Calculated properties

Q: What does HSE give for the P(Si)-V(C) complex in 4H-silicon carbide (cubic-like C and Si lattice sites, q = +2: m_tot = 1 μ_B, q = +1: m_tot = 0 μ_B, metastable geometry used for q = +1) (remark: such values missed their lab check)?
A: The structural relaxation energy of the q = +2 state from the atomic positions of the q = +1 state is 0.46 eV, the S (q = +2, from the q = +1 geometry) is 8.8, the effective phonon frequency ħΩ for charge state +2 in the +2/+1 configuration coordinate diagram is 45 meV, the structural relaxation energy of the q = +1 state from the atomic positions of the q = +2 state is 0.45 eV, the S (q = +1, from the q = +2 geometry) is 8.5 and the effective phonon frequency ħΩ for charge state +1 in the +2/+1 configuration coordinate diagram is 47 meV.

Task: estimate the PBEsol ΔSCF on r2SCAN+rVV10 geometries result for an N atom (bonded to C and W, and to Mg of the surface) of intact adsorbed W(NtBu)2(NMe2)2 on clean (100) surface of MgO (areal coverage of 0.57 per square nanometer) (remark: its lab check passed, but had no case like this).
Answer: N 1s core-level binding energy (CLBE, from the surface's pre-adsorption vacuum level, aligned to one measured peak) 402.15 eV

Q: What does G0W0@ωB97X-D3(BJ)//ωB97X-D3(BJ) give for gaseous LaCl2(OMe) (name: dichloro(methoxo)lanthanum) (remark: not checked against measurements)?
A: The ionisation energy of occupied level 13, counted from the highest, degenerate levels grouped is 26.8 eV, the ionisation energy of occupied level 14, counted from the highest, degenerate levels grouped is 26.9 eV and the ionisation energy of occupied level 15, counted from the highest, degenerate levels grouped is 30.6 eV.

Task: estimate the HSE result for the In(Ge)-S(Ge) complex in α-germanium (at the measured lattice, charge 0, spin 1/2, about C3v symmetry, nucleus: Ge with 4 Ge at 2.45 to 2.46 Å, 9.8 Å from the atom with the most spin, mean of 3 alike) (remark: the cell is far too small for this state; sensitive to the k-mesh; rough, as it's sensitive to the k-mesh; the isotropic part lacks core polarization).
Answer: ⁷³Ge A-tensor principal component with the smallest absolute value -6.12 MHz, principal HFCC A(⁷³Ge), intermediate in magnitude -6.13 MHz and germanium-73 hyperfine interaction along the principal axis of strongest coupling -6.38 MHz

Q: What does r2SCAN+rVV10 give for lone vanadium adatom on suspended monolayer 1H-WSe2 with one oxygen dopant replacing an Se atom of the upper face (adsorbed from below)?
A: The net atomic charge of V from Bader analysis is 0.85 e, the atomic moment of vanadium by Hirshfeld analysis is 3.40 Bohr magnetons, the total spin moment M_tot is 5 Bohr magnetons, the d_min(V–Se) is 2.43 Å and the d_min(V–W) is 3.00 Å.

Q: What does ωB97M-V/C-PCM//B3LYP-D4 give for Si–O bond cleavage in SiF3-OZr(OH)3 (zirconium silicate cluster model) by H3PO4 in aqueous solution (1 M etchant, 3 more waters treated explicitly, associative channel) (remark: this method missed its lab check; the change with temperature is unreliable; rough, as its top isn't a saddle; the metal has fewer neighbors than in many solids, so may react far more easily than its film; the metal may hold too few waters; forms with a further bridge, which can be much lower, were left out)?
A: The log10 of the pseudo-first-order Eyring rate constant per bond in s⁻¹ at 80 °C and 1 mol/L etchant is 3.8 and the log10 of the pseudo-first-order Eyring rate constant per bond in s⁻¹ at 160 °C and 1 mol/L etchant is 5.6.

Q: What does HSE06 on r2SCAN geometries give for a Ga atom (bonded to 4 O; 2.56 Å from the defect) at an O vacancy (charge +2; the missing O was bonded to 3 Ga; nearest metals Ga at 2.2 Å, Ga at 2.6 Å, Ga at 2.6 Å, Ga at 3.1 Å and Ga at 3.2 Å) in amorphous In-Ga oxide (In:Ga = 1:2) (remark: such values missed their lab check; a learned potential made the glass; includes a lasting rearrangement of the glass)?
A: The ⁷¹Ga quadrupole coupling C_Q (eQV_zz/h) is 24.4 MHz.

Task: estimate the RPBE//r2SCAN+rVV10 result for the etch step (*O)3SiF + HCl(g) → (*O)2SiClF + *OH (HCl breaking the Si-O back bond) on α-quartz SiO2(10-10) with 7.6 vicinal silanols per 100 Å² (simulation box with 1.31 nm² in-plane area) (remark: not checked against measurements).
Answer: E_ads = E(surface + reactant) − E(surface) − E(reactant) -0.10 eV and E(product) − E(separated reactants) 0.58 eV

Task: estimate the RPBE//rev-vdW-DF2 result for surface-bound Al(CH3CH(CH2)CH3) on RuAl (110), Al/Ru-terminated (remark: the same calculation in rev-vdW-DF2 missed its lab check).
Answer: formation energy E_f with respect to solid aluminum and gaseous CH4 and H2 1.97 eV

Task: estimate the HSE06 on r2SCAN+rVV10 geometries result for a 6-layer stack of WS2 in AbA CaC AbA BcB AbA BcB stacking (sites lettered from the bottom, anions in capitals) (remark: not checked against measurements).
Answer: Γ-point valence band edge referenced to the upper vacuum level -5.540 eV, contribution of layer 1 from the bottom to the valence band maximum 2 %, contribution of layer 2 from the bottom to the valence band maximum 9 %, contribution of layer 3 from the bottom to the valence band maximum 26 %, contribution of layer 4 from the bottom to the valence band maximum 37 % and contribution of layer 5 from the bottom to the valence band maximum 22 %

Task: estimate the r²SCAN result for an O atom (bonded to 2 Ga and 1 Zn; 2.84 Å from the defect) at interstitial H (charge +1; as a hydroxyl; nearest metals Ga at 2.4 Å, Zn at 2.5 Å, Ga at 2.5 Å, Ga at 2.6 Å and Zn at 3.3 Å) in amorphous oxide of Ga and Zn in the atomic ratio 2:1 (remark: not checked against measurements; a learned potential made the glass; without the cell's charged background, about 0.2 eV higher per unit of positive charge; with the core hole its sign may differ).
Answer: initial-state O 1s core-level shift (CLS) from the mean O binding energy in the defect-free film 0.03 eV and O 1s binding energy shift without final-state effects, relative to the same atom in the absence of the defect 0.14 eV

Task: estimate the collision-limit rate theory on CCSD(T)//ωB97X-D3(BJ) result for the protonolysis reaction VCl4(g) + HCOOH(g) → V(HCOO)Cl3(g) + HCl(g) (remark: the same calculation in ωB97M-V missed its lab check on rates; no saddle was found, and the real rate may be far lower; a second search found a slower path, over a saddle).
Answer: log10 of an upper limit on the rate constant (cm³ molecule⁻¹ s⁻¹) at 100 °C in the high-pressure limit -12.3, log10 of an upper limit on the rate constant (cm³ molecule⁻¹ s⁻¹) at 200 °C in the high-pressure limit -11.7, log10 of an upper limit on the rate constant (cm³ molecule⁻¹ s⁻¹) at 300 °C in the high-pressure limit -11.3 and log10 of an upper limit on the rate constant (cm³ molecule⁻¹ s⁻¹) at 400 °C in the high-pressure limit -11.1

Task: estimate the TASK result for V_Ga near the interface of Al2O3 with the (110) face of In0.5Ga0.5As (d = 5.0 Å from interface 1 on the In0.5Ga0.5As side, upper In0.5Ga0.5As (110) face contacting Al2O3, 4×As coordination) (remark: one site in one model; a metastable level in HSE06; not converged with the cell's size; the same calculation in HSE06 missed its lab check).
Answer: (-1/-2) charge transition level above the VBM of In0.5Ga0.5As 0.03 eV

Q: What does LAK on r2SCAN geometries give for an O atom (bonded to 3 Ga; 1.99 Å from the defect) at interstitial H (charge +1; as a hydroxyl; nearest metals Ga at 2.4 Å, Ga at 2.4 Å, Ga at 2.8 Å, Zn at 3.0 Å and Ga at 3.1 Å) in amorphous phase of In-Ga-Zn-O with 1:4:1 cation stoichiometry (remark: such values missed their lab check; a learned potential made the glass)?
A: The ¹⁷O quadrupolar coupling constant C_Q is 3.38 MHz.

Q: What does r²SCAN give for an In atom (neighbours O at 2.08, 2.09, 2.17, 2.18 and 2.23 Å; nearest metal Ga at 2.96 Å; 4.73 Å from the defect) at an O vacancy with one H 3.2 Å away (charge 0; as H on metal; the missing O was bonded to 3 In and 1 Ga; the metals nearest to the vacant site are In at 1.9 Å, Zn at 2.1 Å, In at 2.3 Å, Ga at 3.0 Å and Ga at 3.5 Å) in a-InGaZnO4 at a low density of 5.53 g/cm³ (remark: a learned potential made the glass; this form is never the stable one in HSE06)?
A: The site-projected s spin magnetisation (PAW sphere) is 0.004 electrons, the p-projected spin density integrated over the atomic PAW sphere is 0.001 electrons and the d-projected spin population within the atomic PAW sphere is 0.001 electrons.

Task: estimate the HSE result for Al on Sc's site next to Zr on Sc's site in cubic Sc2O3 (Ia-3) (in its lowest form at each charge) (remark: not checked against measurements).
Answer: ΔEf (q = +1, EF = E_VBM) at a hydrostatic volume change ΔV/V0 = -1.5% -117 meV, ΔEf (q = +1, EF = E_VBM) at a hydrostatic volume change ΔV/V0 = +1.5% 112 meV, change in defect formation energy at -2% biaxial strain in the (001) plane, most favorable orientation, charge state +1, Fermi level at the VBM -110 meV, change in defect formation energy at +2% biaxial strain in the (001) plane, most favorable orientation, charge state +1, Fermi level at the VBM 256 meV, change in defect formation energy at -1% strain under uniaxial stress along [110] for charge state +1, most favorable orientation, Fermi level at the VBM -26 meV and change in defect formation energy at +1% strain under uniaxial stress along [110] for charge state +1, most favorable orientation, Fermi level at the VBM 42 meV

Task: estimate the RPBE result for GB diffusion of H in bcc W (along the Σ5(310)[001] STGB) (remark: the same calculation in r2SCAN missed its lab check).
Answer: substitutional H energy relative to the most stable H site there 2.02 eV and excess energy of H on an interstitial site over the most favorable H configuration there 0.00 eV

Q: What does PBE0-D3(BJ)//ωB97X-D3(BJ) give for the gas-phase dissociation YH(NMe2)2 → YH(NMe2) + NMe2 (remark: not checked against measurements)?
A: The bond cleavage energy at 0 K is 3.56 eV.

Task: estimate the r²SCAN result for the Mg(Hf)-Zr(Hf) complex in monoclinic hafnium oxide (P2_1/c) (charge state 0) (remark: such values missed their lab check).
Answer: O 1s binding energy shift relative to defect-free bulk in the initial-state approximation (single atom 1.2 Å from the defect centre) -0.42 eV, O 1s binding energy shift relative to defect-free bulk in the initial-state approximation (single atom 1.5 Å from the defect centre) 2.36 eV, O 1s binding energy shift relative to defect-free bulk in the initial-state approximation (single atom 2.1 Å from the defect centre) 2.00 eV, O 1s binding energy shift relative to defect-free bulk in the initial-state approximation (single atom 2.4 Å from the defect centre) 0.10 eV, O 1s binding energy shift relative to defect-free bulk in the initial-state approximation (single atom 2.6 Å from the defect centre) -0.31 eV and O 1s binding energy shift relative to defect-free bulk in the initial-state approximation (single atom 2.8 Å from the defect centre) 0.01 eV

Task: estimate the DFT-LDA result for monoclinic HfO2, space group P21/c, with Sc on 9.38% and P on 9.38% of cation sites (0 GPa, Hf26Sc3P3O64 quasirandom supercell, single configuration) (remark: not checked against measurements).
Answer: energy relative to the polar orthorhombic Pca2_1 phase -51.4 meV per formula unit

Task: estimate the r2SCAN+rVV10//rev-vdW-DF2 result for Ir(CH2CHCH2)(CO)3 adsorbed on Ir(211) already carrying 7.7 O adatoms per square nanometre (slab area 1.82 × 10⁻¹⁴ cm² per cell) (remark: the same calculation in rev-vdW-DF2 missed its lab check on clean surfaces; an adsorbed state may be short-lived; it may split as it lands).
Answer: surface binding energy of the adsorbate, Eb (negative if bound) -2.99 eV and ΔΔE_ads vs. clean surface (positive = weaker binding) 1.73 eV

Q: What does HSE give for the N(O)-Sr(Zr) complex in baddeleyite (zirconia) (charge +2, spin 1/2, on the O site with 3 Zr at a mean 2.09 Å, about C1 symmetry, nucleus: Zr with 7 O at 2.01 to 2.32 Å and 1 N at 2.63 Å, 2.63 Å from the atom with the most spin) (remark: the isotropic part lacks core polarization)?
A: The axial hyperfine parameter b of ⁹¹Zr (defined by A∥ = a + 2b) is -1.04 MHz.

Q: What does ωB97M-V/SMD//B3LYP-D4 give for cleavage of Si-O in Si(CH2CH2CF3)(OH)2-OSiH3 by HF in water, Si(CH2CH2CF3)(OH)2-OSiH3 being a cluster model of either a low-k film or a silane monolayer (3 added explicit waters, c(etchant) = 1 mol/L, associative path instead of the lowest path located) (remark: this method missed its lab check)?
A: The maximum Gibbs energy rise from the reactants or any minimum to a later transition state at 25 °C is 68.1 kJ/mol.

Q: What does r2SCAN ΔSCF on r2SCAN+rVV10 geometries give for a surface O atom (bonded to H and Sn, and to In of the adsorbate; 0.1 Å above the adsorbate-free surface's top heavy atom; one of 2 alike) beside the adsorbed product of the step O-H* + O-InMe2* → (O)2InMe* + CH4 (earlier: InMe3 binds at O-H and loses Me as CH4) on rutile SnO2(110) hydroxylated to 4.7 terminal OH and 4.7 bridging OH per nm² (areal coverage of 0.78 per square nanometer) (remark: its lab check passed, but had no case like this; the product may have lower forms)?
A: The O 1s core-level binding energy (CLBE, from the surface's pre-adsorption vacuum level, aligned to one measured peak) is 537.18 eV, the ΔEB(O 1s) relative to the substrate line is 1.18 eV, the O 1s initial-state shift vs. the substrate line is 0.22 eV and the relaxation contribution to the O 1s chemical shift with respect to the substrate peak is 0.96 eV.

Q: What does ωB97M-V/C-PCM//B3LYP-D4 give for the reaction of H3PO4 with SiF-O in water that breaks its Si-O bond at a corner of the prism Si6O9, on the edge between the two triangles, with H at the other corners (cluster model of SiO2) (1 M etchant, 3 more waters treated explicitly, associative channel) (remark: this method missed its lab check)?
A: The free energy of the pre-reaction complex with respect to the isolated reactants at 25 °C is 28.2 kJ/mol, the activation free energy from the separated reactants to the first transition state (Si–O bond formation) at 25 °C is 47.0 kJ/mol, the G(first intermediate, adduct) − G(separated reactants) at 25 °C is 37.7 kJ/mol, the ΔG(separated reactants → TS2) for Si–O bond formation with transfer of H at 25 °C is 48.4 kJ/mol, the G_rel of intermediate 2 (adduct, 25 °C, reference: reactants at infinite separation) is 45.4 kJ/mol and the Gibbs free energy change for forming the third intermediate (adduct) from the isolated reactants at 25 °C is 70.2 kJ/mol.

Q: What does r²SCAN give for Pd(Ge) in alpha-quartz germanium dioxide (remark: the spin is unsure)?
A: The N_unpaired (q = +4) is 2, the N_unpaired (q = +3) is 3, the N_unpaired (q = +1) is 1, the N_unpaired (q = 0) is 2, the N_unpaired (q = -1) is 1 and the N_unpaired (q = -2) is 0.0.

Q: What does r2SCAN with half a core hole give for an O atom (of a hydroxyl; neighbours Zn at 2.07 Å (which has 4 O), In at 2.13 Å (6 O), In at 2.19 Å (5 O); H at 0.998 Å; 1.0 Å from the defect) at interstitial H (charge +1; as a hydroxyl; nearest metals Zn at 2.4 Å, Zn at 2.4 Å, In at 2.5 Å, In at 2.6 Å and Ga at 2.7 Å) in amorphous phase of In-Ga-Zn-O with 2:1:2 cation stoichiometry (broadening width 1 eV, energies corrected to reproduce the experimental peak in ZnO) (remark: not checked against measurements; a learned potential made the glass)?
A: The O K-edge absorption cross section at the 1st of 3 peaks is 0.76 Mb, the O K-edge XAS peak cross-section (peak 2 of 3) is 0.86 Mb and the O K-edge absorption cross section at the 3rd of 3 peaks is 1.50 Mb.

Task: estimate the LDA on r2SCAN+rVV10 geometries result for a wurtzite-phase AlN(0001) layer between two aluminum (111) contacts held at the same potential (8 cation planes thick, fcc Al strained to fit the film, abrupt single-domain model, polarized from bottom to top, with one N vacancy in the outermost layer at the top interface, one per 58 Å², neutral cell) (remark: not checked against measurements; an electrode reconstructed).
Answer: E_f(vacancy) (vs. N2 at 0 K, uncorrected) 4.44 eV

Task: estimate the r2SCAN molecular dynamics result for the recoil ejection of ZnF from the surface of fluorine-modified wurtzite ZnO(10-10) (formerly bare, O substituted by 2 F, 6.0 per nm²) (E_kick = 12.09 eV away from the surface along its normal, on ZnF as a whole incl. bridging ligands, single run, 1 Zn-O, 2 Zn-F and 1 F-Zn anchoring bonds, Zn 0.75 Å below the topmost atom, 1.34 nm² cell, 0 K, fragment tracked as kicked atoms with attached ligands, dissociated ones removed) (remark: may be off, as the trajectory didn't conserve energy well).
Answer: height gained by the departing fragment at t = 9.93 fs 0.52 Å, height gained by the departing fragment at t = 20.69 fs 1.04 Å, height gained by the departing fragment at t = 31.98 fs 1.56 Å, height gained by the departing fragment at t = 44.39 fs 2.07 Å, height gained by the departing fragment at t = 58.72 fs 2.58 Å and height gained by the departing fragment at t = 73.52 fs 3.01 Å

Q: What does PBEsol at r2SCAN's lattice give for the Be(Al)-V(As) complex in zinc-blende aluminum arsenide (F-43m) (charge 0, C3v symmetry, local vibrational mode: the highest of 2, 2-fold degenerate)?
A: The harmonic mode frequency ω (64-site supercell, Brillouin zone sampled at one point) is 569 cm-1.

Q: What does RPBE on rescaled rev-vdW-DF2 geometries give for F migration toward the surface in the Si/Ti-terminated C54-TiSi2(131) slab (axes a < b < c, the most weakly bound atom of an adsorbed layer of 5.4 F atoms/nm² (4 per cell), with the others left on the surface, from its most stable site 2.15 to 4.3 Å deep to that up to 2.15 Å deep) (remark: not checked against measurements; metastable, as a structure with a displaced host atom lies lower; the saddle leads to a state with a displaced host atom)?
A: The overall activation barrier Ea (not ZPE-corrected) is 1.25 eV.

Q: What does HSE06 ΔSCF on r2SCAN+rVV10 geometries give for an Al atom (in AlCl2; bonded to 2 Cl, and to Si of the surface) of the adsorbed product of the step Si-H* + AlCl3 → Si-AlCl2* + HCl on H-terminated Si0.5Ge0.5(100)-(2×1) (one H per dimer atom) (areal coverage of 0.82 per square nanometer) (remark: its lab check passed, but had no case like this; one random arrangement of the alloy; its calibration, in a metal, may not carry over; the product may have lower forms)?
A: The Al 2p3/2 core-level binding energy (CLBE, from the surface's pre-adsorption vacuum level, aligned to one measured peak) is 79.34 eV.